Calculated properties

crystal & symmetry & case & theory & remark & result \\
\hline
cubic GaSb & - & gallium–antimony divacancy (V_Ga–V_Sb), charge -2, atom: Ga with 4 Sb at 2.64 to 2.68 Å, 4.2 Å from the defect & r2SCAN meta-GGA & - & Ga Bader charge q (ground state) 0.28 e; change in Ga Bader charge relative to the perfect crystal -0.03 e \\
wurtzite GaN & P63mc & phosphorus–beryllium defect pair (P_N–Be_i), charge +2 & r2SCAN meta-GGA & - & Q_Ga (Bader, single atom at r = 3.0 Å from the defect centre) 1.46 e; 2-atom average of the Ga net atomic charge (Bader) at 3.4 Å from the defect center 1.59 e; Q_Ga (Bader, single atom at r = 3.5 Å from the defect centre) 1.47 e; Q_N (Bader, single atom at r = 4.2 Å from the defect centre) -1.60 e \\
TaN & P-6m2 & migration of the gallium interstitial & r2SCAN meta-GGA & - & QTAIM (Bader) net atomic charge of Ga at the saddle point -0.08 e; m_Ga at the TS 0 Bohr magnetons; defect relaxation volume in the saddle-point configuration 20.2 Å³; minimum Ga-N distance at the transition state 1.73 Å; minimum Ga-Ta distance at the transition state 2.22 Å \\
zincblende GaAs & F-43m & copper–sulfur defect pair (Cu_Ga–S_As), charge -1 & r2SCAN meta-GGA & - & 3-atom average of the Ga net atomic charge (Bader) at 3.0 Å from the defect center 0.76 e; 3-atom average of the As net atomic charge (Bader) at 3.0 Å from the defect center -0.59 e; 6-atom average of the Ga net atomic charge (Bader) at 4.2 Å from the defect center 0.65 e; 3-atom average of the As net atomic charge (Bader) at 5.0 Å from the defect center -0.67 e \\
beta-Ga2O3 (010) (clean surface) & - & surface Ga atom (bonded to 4 O; 0.7 Å below the adsorbate-free surface's top heavy atom) beside intact adsorbed MoF6, coverage 0.73 per nm² & r2SCAN on r2SCAN+rVV10 geometries & the surface is metastable, as it has a lower form; partly dissociated, with a bond stretched by over 18%; at best metastable, as a reacted form is lower; a bond of the surface opens & ground-state QTAIM charge of Ga 1.84 e; net Bader charge of the core-ionized gallium atom, core-hole charge included 2.21 e \\